Within PBEsol on r2SCAN+rVV10 geometries, a freestanding (011)-oriented ZrO2 thin film 8 cation layers thick, cut from the ferroelectric orthorhombic Pca2_1 phase (1 adsorbed H2O per face in a 38 Å² cell, negative face given 1 H⁺ taken from the positive face, polar direction c) (remark: not checked against measurements; sensitive to the arrangement of H) is found to have a vacuum level difference between the polar faces (positive minus negative) of 0.04 eV.

Within r2SCAN-D4//ωB97X-D3(BJ), dissociative ionization of gaseous GaH3(OH2) by electron impact to give GaH3 + H2O⁺ + 2 e⁻ (remark: not checked against measurements) is found to have a thermodynamic energy threshold E_thr at 0 K of 12.87 eV.

Within HSE06 on r2SCAN+rVV10 geometries, the 180° DW on (21-30) in wurtzite-type ZnSe (IDB* structure, kink-kink separation 2.5 cells, kink-mediated wall motion using the existing kinks) (remark: not checked against measurements; small changes of the gap are unreliable) is found to have a computed band gap (of a single domain, on the supercell's k-mesh) of 2.38 eV, a computed band gap (with the walls, on the supercell's k-mesh) of 2.42 eV, a valence band edge relative to the single-domain value of -0.01 eV and a conduction-band edge shift relative to a single domain of 0.03 eV.

Within rev-vdW-DF2, the reaction Al(N(CH3)2)* → Al* + N(CH3)2* on Al-terminated γ-TiAl(110) (remark: this method puts whole depositions too far uphill) is found to have a surface reaction energy ΔE, each adsorbate in its own cell of 0.44 eV.

Within RPBE, diffusion of the Ni self-interstitial along the coincidence interface of Si-terminated NiSi2(111) with Si-terminated 3C-SiC(111) (9:13 coincidence cell, rotation angle 13.9°, SiC strained by 2.9% and 2.9%) (remark: the same calculation in r2SCAN missed its lab check; an idealized interface; the defect's lowest form includes an antisite, and might come apart; a path might leave an antisite behind) is found to have a lowest-direction migration energy relative to bulk of 0.69 eV and a migration barrier in the easiest direction minus the bulk's, plus the segregation energy of -0.85 eV.

An O atom (bonded to 1 In and 2 Ga at 1.83 to 2.14 Å) in underdense amorphous InGaZnO4 of density 5.53 g/cm³ (pristine, quenched model 5) was studied in HSE06 on r2SCAN geometries (remark: such values missed their lab check; a learned potential made the glass), where its C_Q (e²qQ/h) of ¹⁷O equals 5.56 MHz.

GaN (wurtzite), Mg content 8.33% and Nb content 4.17% of cation sites (fully relaxed, single Ga42Mg4Nb2N48 SQS, single domain) was studied in r2SCAN (remark: not checked against measurements), where its elastic tensor component C11 equals 331 GPa, its elastic tensor component C12 equals 128 GPa, its elastic tensor component C13 equals 99 GPa, its elastic tensor component C33 equals 350 GPa and its elastic tensor component C44 equals 89 GPa.

a 5-layer stack of BN in Ab Ca Bc Cb Bc stacking (sites lettered from the bottom, anions in capitals) was studied in LDA (remark: not checked against measurements), where its lattice constant (fixed at the monolayer value) equals 2.489 angstrom, its change in electrostatic potential from the bottom vacuum to the top vacuum equals -298.7 mV and its perpendicular 2D polarization P_⊥ (positive from bottom to top) equals -2.645 pC/m.